dimer-reconstructed Si(100)-(2×1) surface with each dimer atom capped by one H, etch step (*Ge)2(*GeH)SiH + HCl(g) → (*Ge)(*GeH)SiHCl + *GeH (HCl breaking the Si-Ge back bond; Ge in place of three of the site's Si neighbours), 1.18 nm² cell
functional: r²SCAN+rVV10
remark: not checked against measurements
adsorption energy before reaction (negative if bound): -0.17 eV
reaction energy from the separated reactants to the product, at the best site found: -0.12 eV